{"formula": "bare molybdenum(110)", "case": "reaction Mo(NMe2)4 → Mo(NMe2)3* + NMe2* (Mo(NMe2)4 = tetrakis(dimethylamido)molybdenum) at a full inhibitor layer of bis(dimethylamino)dimethylsilane (bound by SiMe2(NMe2)2 → SiC6H17N2* + ½ H2; 2.0 per nm²), less one molecule per cell,, 1.54 nm² cell", "xc": "r2SCAN+rVV10", "remark": "not checked against measurements; from a constrained structure, not a true saddle; the inhibitors move aside, over an unknown barrier", "transition-state energy relative to the separated reactants [eV]": -1.42, "barrier height measured from the adsorbed state [eV]": 0.29, "shift of the transition-state energy by the inhibitor, inhibited less uninhibited surface, each at its best site [eV]": 2.85}
{"formula": "Cu2O(100) with a bridging OH density of 5.6 nm⁻², as a model of the native oxide on Cu", "case": "reaction Hf(NMe2)4 → Hf(NMe2)3* + NMe2* (Hf(NMe2)4 = tetrakis(dimethylamido)hafnium) at a full inhibitor layer of ethanol (bound by EtOH + OH* → C2H5O* + H2O; 5.6 per nm²), 1.43 nm² cell", "xc": "HSE06-D3(BJ)//r2SCAN+rVV10", "remark": "not checked against measurements; a surface atom is drawn up, over an unknown barrier; from a constrained structure, not a true saddle", "transition-state energy relative to the separated reactants [eV]": 4.06, "barrier height measured from the adsorbed state [eV]": 4.70}
{"formula": "NH2/NH-terminated amorphous Si3N4 (4.3 NH2/nm², 4.3 NH/nm²)", "case": "reaction N-H* + Hf(NMe2)4 → N-Hf(NMe2)3* + HNMe2 (Hf(NMe2)4 = tetrakis(dimethylamido)hafnium) at a full inhibitor layer of acetylacetone (enol) (bound by Hacac + NH2* → C5H7O2* + NH3; 3.4 per nm²), 1.16 nm² cell", "xc": "optB88-vdW//r2SCAN+rVV10", "remark": "not checked against measurements; from a constrained structure, not a true saddle; its edge-sharing tetrahedra may be unusually reactive; one patch of a glass that a learned potential made; the slab has a lower form", "transition-state energy relative to the separated reactants [eV]": 4.78, "barrier height measured from the adsorbed state [eV]": 5.95, "shift of the transition-state energy by the inhibitor, inhibited less uninhibited surface, each at its best site [eV]": 5.72}
{"formula": "bare amorphous HfO2 surface", "case": "reaction [C6H7N]* + MoCl5 → [C6H7N]·MoCl5 at a full inhibitor layer of aniline (bound by aniline → C6H6N* + H*; 1.7 per nm²), 1.19 nm² cell", "xc": "rev-vdW-DF2//r2SCAN+rVV10", "remark": "not checked against measurements; one patch of a glass that a learned potential made", "transition-state energy relative to the separated reactants [eV]": -0.59, "barrier height measured from the adsorbed state [eV]": 1.61, "reaction energy from the separated reactants to the separated products [eV]": 0.85}
{"formula": "Si-rich a-SiN:H with 13 at.% H (Si52N56H16 model)", "case": "reaction Si-N + HF → Si-F + H-N of one molecule with one Si-N bond, at one 1.75 Å bond picked for a low transition state, with the attacked Si bonded to 3 N and 1 Si, and the leaving N to 3 Si at angles of 113° and 116° to the bond", "xc": "r2SCAN+rVV10", "remark": "barely checked against measurements; the glass is a bond-switching model; probably about 0.2 eV too low, to judge by coupled cluster on molecules; the attacked bond doesn't fully break", "energy of the activated complex relative to the free gas and the bare glass [eV]": -0.37, "activation barrier ΔE‡ referenced to the molecule's most stable precursor state at the bond [eV]": 0.43}
{"formula": "bare Cu(111)", "case": "reaction [C2H5O]* + Ru(EtCp)2 → EtCp* + [C2H5O]Ru(EtCp) (Ru(EtCp)2 = bis(ethylcyclopentadienyl)ruthenium) at a full inhibitor layer of ethanol (bound by EtOH → C2H5O* + ½ H2; 4.7 per nm²), 1.48 nm² cell", "xc": "rev-vdW-DF2//r2SCAN+rVV10", "remark": "not checked against measurements; from a constrained structure, not a true saddle", "transition-state energy relative to the separated reactants [eV]": 1.83, "barrier height measured from the adsorbed state [eV]": 2.34}
{"formula": "amorphous SiO2 with 4.1 OH per nm²", "case": "reaction O-H* + HfCp2Cl2 → O-Hf(C5H5)2Cl* + HCl (HfCp2Cl2 = dichlorobis(cyclopentadienyl)hafnium) at a full inhibitor layer of (dimethylamino)trimethylsilane (bound by SiMe3(NMe2) + H* → SiC3H9* + C2H7N; 2.8 per nm²), 1.45 nm² cell", "xc": "ωB97M-V//r2SCAN+rVV10", "remark": "not checked against measurements; a higher saddle may lie on the way; one patch of a glass that a learned potential made; the slab has a lower form", "transition-state energy relative to the separated reactants [eV]": 2.23, "barrier height measured from the adsorbed state [eV]": 2.99, "shift of the transition-state energy by the inhibitor, inhibited less uninhibited surface, each at its best site [eV]": 2.66}
{"formula": "H/Si(100)-(2×1) at one H per dimer atom", "case": "reaction Mo(C6H6)2 → Mo(C6H6)* + C6H6, 1.18 nm² cell", "xc": "rev-vdW-DF2//r2SCAN+rVV10", "remark": "r2SCAN+rVV10 missed its lab check on barriers; a lower path may exist; a structure isn't fully relaxed; other bonds change too; the saddle covers only part of the step", "transition-state energy relative to the separated reactants [eV]": 1.01}
{"formula": "pristine (100) surface of TiN", "case": "reaction Ru(PhEt)(Et-chd) → Ru(PhEt)* + Et-chd* (Ru(PhEt)(Et-chd) = (1-ethyl-1,4-cyclohexadiene)(ethylbenzene)ruthenium) at a full inhibitor layer of butanethiol (bound by BuSH → C4H9S* + ½ H2; 5.6 per nm²), less one molecule per cell,, 1.78 nm² cell", "xc": "r2SCAN+rVV10", "remark": "not checked against measurements; a structure isn't fully relaxed; from a constrained structure, not a true saddle; the reference layer relaxed to a lower form", "transition-state energy relative to the separated reactants [eV]": 4.02, "barrier height measured from the adsorbed state [eV]": 4.65, "shift of the transition-state energy by the inhibitor, inhibited less uninhibited surface, each at its best site [eV]": 3.92}
{"formula": "non-crystalline SiC hydrogenated to 42 at.% H (cell formula Si40C44H60)", "case": "reaction Si-H + HF → Si-F + H2 of one molecule with one Si-H bond, at one 1.5 Å bond picked for a low product, with the attacked Si bonded to 1 H and 3 C, and the leaving H to 1 Si", "xc": "PBE0-D3(BJ) on r2SCAN+rVV10 geometries", "remark": "barely checked against measurements; the glass is a bond-switching model; probably about 0.2 eV too low, to judge by coupled cluster on molecules", "energy of the activated complex relative to the free gas and the bare glass [eV]": 1.22, "activation barrier ΔE‡ referenced to the molecule's most stable precursor state at the bond [eV]": 1.58}
{"formula": "bare tungsten(110)", "case": "reaction MoCl5 → MoCl4* + Cl* at a full inhibitor layer of diethyl sulfide (bound by Et2S → C2H5S* + C2H5*; 2.7 per nm²), 1.48 nm² cell", "xc": "optB88-vdW//r2SCAN+rVV10", "remark": "not checked against measurements; from a constrained structure, not a true saddle; the inhibitors move aside, over an unknown barrier", "transition-state energy relative to the separated reactants [eV]": -2.64, "barrier height measured from the adsorbed state [eV]": 0.91, "shift of the transition-state energy by the inhibitor, inhibited less uninhibited surface, each at its best site [eV]": 3.35}
{"formula": "bare ruthenium(0001)", "case": "reaction Hf(NMe2)4 → C8H23HfN4* + H* (by C-H scission; Hf(NMe2)4 = tetrakis(dimethylamido)hafnium) at a full inhibitor layer of methanethiol (bound by MeSH → CH3S* + ½ H2; 6.3 per nm²), 1.57 nm² cell", "xc": "optB88-vdW//r2SCAN+rVV10", "remark": "not checked against measurements", "transition-state energy relative to the separated reactants [eV]": 1.26, "barrier height measured from the adsorbed state [eV]": 2.11, "shift of the transition-state energy by the inhibitor, inhibited less uninhibited surface, each at its best site [eV]": 3.98, "ΔE_rxn (separated reactants → adsorbed products) [eV]": 0.56}
{"formula": "hydroxylated m-ZrO2(-111) with 4.5 bridging OH/nm²", "case": "reaction O-[C4H12NSi]* + Ru(EtCp)2 → O-Ru(EtCp)* + [C4H12NSi]EtCp* (Ru(EtCp)2 = bis(ethylcyclopentadienyl)ruthenium) at a full inhibitor layer of bis(dimethylamino)dimethylsilane (bound by SiMe2(NMe2)2 + H* → SiC4H12N* + C2H7N; 2.3 per nm²), less one molecule per cell,, 1.33 nm² cell", "xc": "optB88-vdW//r2SCAN+rVV10", "remark": "not checked against measurements; from a constrained structure, not a true saddle", "transition-state energy relative to the separated reactants [eV]": 5.32, "barrier height measured from the adsorbed state [eV]": 6.72}
{"formula": "glassy SiO_x at x = 1.5 (Si44O66 structural model)", "case": "reaction Si-Si + NH3 → Si-NH2 + H-Si of one molecule with one Si-Si bond, at one 2.42 Å bond picked for a low transition state, with the attacked Si bonded to 2 O and 2 Si, and the leaving Si to 2 O and 2 Si at angles of 102°, 111° and 117° to the bond", "xc": "r2SCAN+rVV10", "remark": "barely checked against measurements; the glass is a bond-switching model; probably about 0.2 eV too low, to judge by coupled cluster on molecules", "energy of the activated complex relative to the free gas and the bare glass [eV]": 0.92, "activation barrier ΔE‡ referenced to the molecule's most stable precursor state at the bond [eV]": 1.19}
{"formula": "clean Si(001)-(2×1) with one Sb atom in the nearest equivalent top-layer site not bonded to the reaction site", "case": "reaction PH3(g) → PH2* + H* (dissociative adsorption) at the two atoms of one dimer (bare Si and bare Si), 2.36 nm² cell", "xc": "rev-vdW-DF2//r2SCAN+rVV10", "remark": "r2SCAN+rVV10 missed its lab check on barriers", "transition-state energy relative to the separated reactants [eV]": -0.43, "reverse reaction barrier [eV]": 1.77}
{"formula": "amorphous Al2O3 surface with an OH density of 7.2 nm⁻²", "case": "reaction Mo(CO)6 → Mo(CO)5* + CO at a full inhibitor layer of 1,3-dimethylimidazol-2-ylidene (bound by IMe → IMe*; 0.9 per nm²), 1.11 nm² cell", "xc": "optB88-vdW//r2SCAN+rVV10", "remark": "not checked against measurements; one patch of a glass that a learned potential made; the slab has a lower form", "transition-state energy relative to the separated reactants [eV]": 0.03, "barrier height measured from the adsorbed state [eV]": 1.03, "ΔE_rxn (separated reactants → adsorbed products) [eV]": -0.57, "reaction energy from the separated reactants to the separated products [eV]": -0.31}
{"formula": "a-SiCN:H with 39 at.% H (modeled as Si36N22C28H54)", "case": "reaction Si-C + H2S → Si-SH + H-C of one molecule with one Si-C bond, at one 1.84 Å bond picked as typical, with the attacked Si bonded to 2 N and 2 C, and the leaving C to 2 H and 2 Si at angles of 106°, 113° and 114° to the bond", "xc": "r2SCAN on r2SCAN+rVV10 geometries", "remark": "barely checked against measurements; the glass is a bond-switching model; probably about 0.2 eV too low, to judge by coupled cluster on molecules", "energy of the activated complex relative to the free gas and the bare glass [eV]": 2.39, "activation barrier ΔE‡ referenced to the molecule's most stable precursor state at the bond [eV]": 1.34}
{"formula": "unpassivated, adsorbate-free Ge(001) surface, 2×1", "case": "reaction PH3(g) → PH2* + H* (dissociative adsorption; PH2 goes to the Ge atom and H to the P atom) at the two atoms of one dimer (bare Ge and bare P), 2.56 nm² cell", "xc": "r2SCAN+rVV10", "remark": "this method missed its lab check on barriers", "transition-state energy relative to the separated reactants [eV]": -0.07, "reverse reaction barrier [eV]": 1.24}